Computed values

compound  system  method  remark  stable charge state q at E_F = E_V (Si0.75Ge0.25) [e]  lowest-energy charge state with the Fermi level at the Si0.75Ge0.25 CBM [e]
N on Si's site near the interface of pseudomorphic Si0.75Ge0.25 on Si(001)  7.2 Å into the Si from interface 1, Si coordination 4  HISS  one site in one model; shallow levels aren't counted  1  -1
near-interfacial germanium vacancy in a SiO2/Si0.75Ge0.25 heterostructure ((001) orientation, Si0.75Ge0.25 strained to match Si)  distance into Si0.75Ge0.25 from interface 2: 6.1 Å, first coordination shell of 1 Ge and 3 Si  TASK  one site in one model; shallow levels aren't counted; a nearby site is lower; a lower state of another sort isn't counted  0.00  -2